Calculated properties

Cd1 Cs1 F6 Ni1 Rb1 [F-43m], ferromagnetic (001) planes stacked antiferromagnetically by HSE => maximum atom-resolved spin moment 1.802 Bohr magnetons